{"formula": "wurtzite ZnO", "case": "(Ag_Zn–F_O) defect complex, charge +1, spin 1/2, about Cs symmetry, nucleus: F with 3 Zn at 2.08 to 2.11 Å, part of the defect, 2.58 Å from the atom with the most spin", "xc": "DFT-HSE06", "remark": "in a test radical the isotropic part was over 25% off the all-electron value", "¹⁹F isotropic hfc constant [MHz]": -15.4, "anisotropic ¹⁹F hyperfine constant b (A∥ = a + 2b) [MHz]": 2.36}
{"formula": "β-Si₃N₄ (10-10), starting from the bare surface, with 3 O in place of 2 N at 6.0 per nm²", "case": "recoil ejection of SiO3 from the surface, outward-normal kick to the whole SiO₃ group incl. shared ligands, 1 Si-O and 3 O-Si bonds to the surface, Si 2.42 Å below the highest atom, 1.32 nm² cell, 0 K, single trajectory at 29.67 eV recoil", "xc": "r2SCAN molecular dynamics", "polar ejection angle θ of SiO at the moment of escape [°]": 59, "tangential translational energy of the SiO fragment as it breaks free of the surface [eV]": 1.56, "rotational and vibrational kinetic energy of SiO on leaving the surface [eV]": 0.62, "kinetic energy in the slab upon escape of the SiO species [eV]": 4.94, "largest slab-atom displacement at the moment the ejected SiO comes clear [angstrom]": 3.47}
{"formula": "AlTi₂C", "sg": "P6₃/mmc", "case": "cleavage along the (11-20) plane, MAX-phase structure, cut between atomic planes 1.53 Å apart, with Ti, Al and C outermost on both sides", "xc": "DFT-r2SCAN", "remark": "not checked against measurements; r2SCAN probably overstates the clean faces' magnetism", "unrelaxed cleavage energy (total for both faces) [J m-2]": 5.47, "peak tensile stress in unrelaxed cleavage [GPa]": 35.7, "opening displacement at peak traction [angstrom]": 0.6, "rigid W_sep per broken bond [eV]": 1.03}
{"formula": "OH-terminated amorphous Al₂O₃ (7.2 OH nm⁻²)", "case": "Ru atom (in a molecule with no bond to the surface; bonded to 10 C) of intact adsorbed (benzene)(1,3-cyclohexadiene)ruthenium, surface coverage 0.90 nm⁻²", "xc": "PBEsol ΔSCF on r2SCAN+rVV10 geometries", "remark": "not checked against measurements; one small patch, and a learned potential made the glass; the surface is metastable, as it has a lower form; less sure for a transition metal in a compound", "core-level Ru 3d5/2 binding-energy shift (relative to Ru bonded to 10 C in gaseous Ru(C6H6)(chd)) [eV]": -0.58}